Simulation summary

Sr6AlIr2O12 (C2/m) was studied in DFT-r2SCAN, where its computed band gap equals 0.00 eV.

Within DFT-r2SCAN, orthorhombic CdCuO₄V (Cmcm, No. 63) is found to have a computed band gap of 1.19 eV.